DFT results

Compound, Space group, System, Theory, Remark, Result
Ta4C3, R3m, (10-11) surface, DFT (r2SCAN), -, γ_surf 2.70 J m⁻²
FeW₂B₂, "Immm, no. 71", (110) slab, DFT (r2SCAN), -, workfunction 4.61 eV
monoclinic Nb₆C₅, -, (131) slab, DFT (r2SCAN), "on (131), next to Nb", final-state energy for H₂O dissociation onto adjacent sites (r2SCAN) -1.51 eV
2H-WSe2, P63/mmc, -, "an optimally tuned hybrid (PBE-based, with a spin-orbit correction)", -, theoretical smallest vertical gap minus fundamental gap at the optimally tuned hybrid level 0.47 eV
Sr₂OI₂, "Ibam, no. 72", -, an estimate of Ce³⁺'s light (r2SCAN+U ΔSCF and a learned potential's force constants), -, estimated Ce³⁺ Stokes shift 0.27 eV; estimated spectral width of each of the two luminescence bands of trivalent cerium at 300 K 210 meV
PdYbH₃, "Pm3̄m, no. 221", -, DFT (r2SCAN), -, V/N 10.0 Å3/atom
AlRhTh, "P6̄2m, no. 189", -, DFT (r2SCAN), -, shear modulus μ 44 GPa; modulus of elasticity in tension 119 GPa
KNH2, P21/m, "scheme: MBD-FI, parts: layers", HSE06+TS (on r2SCAN+rVV10's structures), unreliable with an alkali metal, HSE06 exfoliation energy E_exf with TS dispersion correction 105.5 meV/Å^2